Computed values

TaCr7 (I4/mmm) / PET-OMat-S (machine-learned potential) / lowest zone-centre optic mode frequency (negative when imaginary): 147.8 1/cm